First-principles data

A neutral Sn-site vacancy (V_Sn) (7-fold site) in Pt3Sn4 (R-3m) (periodic cell with 28 atoms) was studied in DFT-r2SCAN, where its DOS near EF (about ±0.4 eV) equals 0.329 states/eV per atom. The (11-20) surface of AuSn2Sb (R3m) (6.2 Å film) was studied in BEEF-vdW (remark: doubtful: it includes the strain energy of another functional's geometry), where its surface energy σ equals 0.43 J/m^2. Within DFT-r2SCAN, the (0001) surface of Sc4Ir2Si (R-3m) (14.6 Å film) is found to have a DOS near EF (about ±0.2 eV) of 0.532 states/eV per atom. The neutral Mg self-interstitial (Mg_i) in MgAuF5 (P-1) (periodic cell with 28 atoms) was studied in optPBE-vdW, where its calculated largest eigenvalue gap in the neighborhood of the Fermi level equals 1.607 eV and its calculated gap between the highest occupied and lowest unoccupied levels equals 0.719 eV.